crystal	system	theory	remark	result
gaseous TaO(NH2)	name: amidooxotantalum	ωB97M-V//ωB97X-D3(BJ)	not checked against measurements; spin-contaminated	vertical ionization potential 7.37 eV; adiabatic ionization energy (AIE) 7.28 eV; vertical electron affinity (VEA) 0.81 eV; adiabatic electron affinity 1.00 eV; VDE of the anion 1.27 eV
gaseous RuS2	name: ruthenium disulfide	CCSD(T)//ωB97X-D3(BJ)	not checked against measurements; a ground state's spin is unsure; spin-contaminated	vertical ionization potential 8.86 eV
gaseous TeCl3	name: tellurium trichloride	PBE0-D3(BJ)//ωB97X-D3(BJ)	not checked against measurements	vertical ionization potential 9.26 eV; adiabatic ionization energy (AIE) 7.85 eV; vertical electron affinity (VEA) 2.90 eV; VDE of the anion 3.80 eV
gaseous AlMe(NiPr2)	name: (diisopropylamido)(methyl)aluminium	r2SCAN-D4//ωB97X-D3(BJ)	not checked against measurements	vertical ionization potential 6.88 eV; adiabatic ionization energy (AIE) 5.58 eV; vertical electron affinity (VEA) 0.46 eV; adiabatic electron affinity 0.81 eV; VDE of the anion 1.11 eV
gaseous F2	name: fluorine	r2SCAN-D4//ωB97X-D3(BJ)	this method's mean absolute error is over its lab check's limit	vertical ionization potential 15.44 eV
gaseous Mo(NtBu)2Cl2	name: bis(tert-butylimido)dichloromolybdenum	B2GP-PLYP-D3(BJ)//ωB97X-D3(BJ)	not checked against measurements; spin-contaminated	vertical ionization potential 9.38 eV; adiabatic ionization energy (AIE) 8.70 eV
gaseous RuBr2	name: ruthenium dibromide	PBE0-D3(BJ)//ωB97X-D3(BJ)	not checked against measurements	vertical ionization potential 9.49 eV; vertical electron affinity (VEA) 2.55 eV; adiabatic electron affinity 2.61 eV; VDE of the anion 2.67 eV
gaseous Ru(CO)3(PH3)	name: tricarbonyl(phosphine)ruthenium	ωB97M-V//ωB97X-D3(BJ)	not checked against measurements	vertical ionization potential 7.63 eV; adiabatic ionization energy (AIE) 6.65 eV; vertical electron affinity (VEA) 0.80 eV; adiabatic electron affinity 1.33 eV; VDE of the anion 2.27 eV
gaseous ZrCl3(NC4H8)	name: trichloro(pyrrolidino)zirconium	ωB97M-V//ωB97X-D3(BJ)	not checked against measurements	vertical ionization potential 9.07 eV; adiabatic ionization energy (AIE) 8.24 eV; vertical electron affinity (VEA) 0.48 eV; adiabatic electron affinity 1.08 eV; VDE of the anion 1.67 eV
gaseous MeNH2	name: methylamine	ωB97M-V//ωB97X-D3(BJ)	-	vertical ionization potential 9.67 eV; adiabatic ionization energy (AIE) 8.92 eV
gaseous SiHFI2	name: fluorodiiodosilane	B2GP-PLYP-D3(BJ)//ωB97X-D3(BJ)	-	vertical ionization potential 9.68 eV; adiabatic ionization energy (AIE) 9.45 eV
gaseous C3F8	name: octafluoropropane	r2SCAN-D4//ωB97X-D3(BJ)	this method's mean absolute error is over its lab check's limit	vertical ionization potential 12.56 eV